Calculated properties

[DFT (PBEsol)] Fe2CoNi5 (space group P2/m): energy of mixing from Co3Ni5 and Fe3Ni5 in the P2/m structure = -26.84 meV/atom, Poisson's ratio (Hill average) = 0.292, longitudinal speed of sound in a polycrystal = 6.396 km/s, transverse speed of sound in a polycrystal = 3.469 km/s, elastic Debye temperature = 524.8 K